Q: What does DFT-r2SCAN give for the Ga_Co defect in Co2ZrSi2 (I4/mmm) (1/10 substitution)?
A: The unit-cell edge length a is 3.727 Å, the lattice parameter c is 9.720 Å, the average of the 4 shortest interatomic distances from the doping site is 2.376 Å and the ΔV/V (per-atom volumes) is 1.668 %.

Task: estimate the DFT-r2SCAN result for Tl2WBr6 (I4/m).
Answer: unit-cell edge length a 7.191 Å, lattice parameter c 10.75 Å, mass density 6.404 g/cm³, mean nearest-neighbor separation 2.724 Å and shortest nearest-neighbor distance 2.515 Å